compound & functional & result \\
\hline
trigonal La2O3 (0001) with a cubic Mo3Ga (111) overlayer & r2SCAN+rVV10 & shortest distance across 2.04 Å; interface dipole 1.59 eV \\
cubic MnSe (100) with a CuAu-I-type MnPt (110) overlayer & r2SCAN+rVV10 & shortest distance across 2.53 Å; interface dipole 0.44 eV \\
rhombohedral Y6WO12 (10-11) with a hexagonal C (0001) overlayer & r2SCAN+rVV10 & shortest distance across 2.99 Å; interface dipole -0.48 eV \\
cubic Rb3AuO (110) with a cubic C (110) overlayer & r2SCAN+rVV10 & shortest distance across 2.95 Å \\
cubic PtP2 (100) with a tetragonal PdHg (101) overlayer & r2SCAN+rVV10 & shortest distance across 2.28 Å; interface dipole -0.55 eV \\
orthorhombic MgGeN2 (010) with a Co2Si-type Ni2Ge (001) overlayer & r2SCAN+rVV10 & shortest distance across 1.83 Å; interface dipole 0.47 eV \\
P-31m Ta2N(0001) on R-3m TlBiTe2(0001) & r2SCAN+rVV10 & shortest distance across 2.77 Å; interface dipole 1.30 eV \\
spinel MgSc2S4 (110) with a cubic ThN (100) overlayer & r2SCAN+rVV10 & shortest distance across 2.17 Å \\
C-type Lu2O3 (110) with a CaF2-type NiSi2 (110) overlayer & r2SCAN+rVV10 & shortest distance across 1.72 Å; interface dipole 2.20 eV \\
cation-ordered rock-salt Li3NbO4 (110) with a D03 LaMg3 (110) overlayer & r2SCAN+rVV10 & shortest distance across 2.02 Å; interface dipole 1.30 eV \\
orthorhombic Sr2Sn (001) with a cubic NiAl (110) overlayer & r2SCAN+rVV10 & shortest distance across 2.68 Å; interface dipole 2.27 eV \\
6H SiC (0001)B with a monoclinic TaSb2 (001) overlayer & r2SCAN+rVV10 & shortest distance across 2.14 Å; interface dipole -1.84 eV \\
I4/mmm In(101) on Pnma GeS(100) & r2SCAN+rVV10 & shortest distance across 3.09 Å; interface dipole -0.09 eV \\
monoclinic B4C (010) with a tetragonal CsAgO (101) overlayer & r2SCAN+rVV10 & shortest distance across 1.39 Å; interface dipole -3.32 eV \\
Pnma TiSi(210) on Ia-3 AgSbF6(100) & r2SCAN+rVV10 & shortest distance across 2.13 Å; interface dipole -0.71 eV \\
rhombohedral RbNdSe2 (10-14) with a hexagonal NbN (10-10) overlayer & r2SCAN+rVV10 & shortest distance across 2.95 Å; interface dipole 0.95 eV \\
cubic LaN (100) with a NaCl-type PaN (100) overlayer & r2SCAN+rVV10 & shortest distance across 2.15 Å; interface dipole 1.04 eV \\
hexagonal BN (0001) with a trigonal Ta2C (0001) overlayer & r2SCAN+rVV10 & shortest distance across 2.24 Å; interface dipole 1.40 eV \\
orthorhombic BaMgF4 (010) with a cubic V3Sn (110) overlayer & r2SCAN+rVV10 & shortest distance across 1.97 Å; interface dipole 1.36 eV \\
Fm-3m TiN(100) on F-43m AlSb(110) & r2SCAN+rVV10 & shortest distance across 1.98 Å; interface dipole -1.68 eV \\
tetragonal InPS4 (100) with a hexagonal WN (10-10) overlayer & r2SCAN+rVV10 & shortest distance across 3.09 Å; interface dipole 0.20 eV \\
zircon-type ZrSiO4 (110) with a cubic ScPt (110) overlayer & r2SCAN+rVV10 & shortest distance across 2.04 Å; interface dipole -0.70 eV \\
pyrochlore La2Sn2O7 (100) with an α-Al (100) overlayer & r2SCAN+rVV10 & shortest distance across 1.77 Å \\
P63/mmc Ho(10-10) on Pm-3m BaSnO3(100) & r2SCAN+rVV10 & shortest distance across 2.11 Å; interface dipole 2.11 eV \\
P-6m2 MoC(11-20) on R-3c AlF3(10-11) & r2SCAN+rVV10 & shortest distance across 2.18 Å; interface dipole -2.33 eV \\
tetragonal Cu2CdSiTe4 (001) with a bcc Cs (100) overlayer & r2SCAN+rVV10 & shortest distance across 3.47 Å; interface dipole -2.96 eV \\
orthorhombic SrSi6N8 (100) with a bct In (110) overlayer & r2SCAN+rVV10 & shortest distance across 2.18 Å; interface dipole -0.42 eV \\
hexagonal LaSeF (10-10) with a tetragonal TiAl (110) overlayer & r2SCAN+rVV10 & shortest distance across 1.98 Å; interface dipole 0.47 eV \\
cubic ZnSe (110) with a cubic Mo3Si (110) overlayer & r2SCAN+rVV10 & shortest distance across 2.52 Å; interface dipole -0.76 eV \\
pyrochlore Gd2Sn2O7 (110) with a cubic ZrB12 (110) overlayer & r2SCAN+rVV10 & shortest distance across 1.36 Å; interface dipole 0.24 eV \\
cubic GaAs (100) with a fcc Ni (100) overlayer & r2SCAN+rVV10 & shortest distance across 2.26 Å; interface dipole -0.81 eV \\
orthorhombic Ca2Si (100) with an orthorhombic WTe2 (001) overlayer & r2SCAN+rVV10 & shortest distance across 3.04 Å; interface dipole 1.89 eV \\